| Compound | Symmetry | Case | Theory | Remark | E<sub>surf</sub> [J/m^2] |
|---|---|---|---|---|---|
| TiV<sub>2</sub>Mo (110) surface | F-43m, No. 216 | t<sub>film</sub> = 8.6 Å | DFT-HSE06 | doubtful: it includes the strain energy of another functional's geometry | 2.34 |